With PBEsol, we obtain for an atomically thin sheet of GeBi₂Se₄ a unit-cell edge length a of 4.030 Å, an average nearest-neighbor distance of 2.808 Å and an out-of-plane distance between the outermost atoms of 10.44 Å.

Calculations on CuCr2S4 (Fd-3m) with PBE yield a magnetic moment per atom of 0.72 μ_B/atom. Experiment gives it a saturation moment per atom of 0.657 μB (spinel, 4.5 K).

With PET-MAD-S 1.6 (machine-learned potential), we obtain for AuAg3 (Cmmm) an average volume per atom of 17.5 Å³ per atom.

Calculations on trigonal In₂NP (P-3m1) with TPSS yield a D(E) averaged from about 0.2 eV below to about 0.2 eV above EF of 0.386 states/eV per atom and a ⟨vF⟩ of 6.889 10⁵ m/s.

Calculations on rhombohedral Sn₂CuAu (R3) with r²SCAN yield a D(E) averaged from about 0.4 eV below to about 0.4 eV above EF of 0.330 states/eV per atom.

With CHGNet 0.3.0 (machine-learned potential), we obtain for β-SrSi₂ (I4₁/amd) (-2.4% [001] uniaxial strain) a strain energy Es of 1.266 meV/atom and a uniaxial stress (+ tensile, − compressive) of -0.424 GPa.

Calculations on monoclinic Ti₂MgP₂O₁₀ (P2₁/c) (applied [010]–[100] shear of +0.75%) with PBEsol yield an average nearest-neighbor distance of 1.627 Å, a shortest P nearest-neighbour distance of 1.534 Å and a longest P bond length in the first coordination shell of 1.548 Å.

Calculations on tetragonal Sn₈NiRu (I-4c2) with rev-vdW-DF2 yield a computed band gap Eg of 0.00 eV.

Calculations on rhombohedral Zn₂SeTe (R3m) (at p = 3 GPa) with PBEsol yield a unit-cell edge length a of 4.078 Å, a length of lattice vector c of 19.98 Å, a mass per unit volume of 5.839 g/cm^3, an average nearest-neighbor distance of 2.452 Å and a ⟨d⟩ from the Zn site to its 4 NNs of 2.500 Å.

With PW91, we obtain for monoclinic Sn₂PbZnO₆ (Cm) an electron band mass of 0.43 mₑ.

Calculations on trigonal SiGe₃ (P3m1) ((0001) in-plane biaxial strain of +3%) with PBE yield an average volume per atom of 24.2 Å³ per atom.

With GLLB-SC, we obtain for monoclinic SnSiO₄ (C2) (at p = 4.5 GPa) an electron band mass of 0.65 mₑ.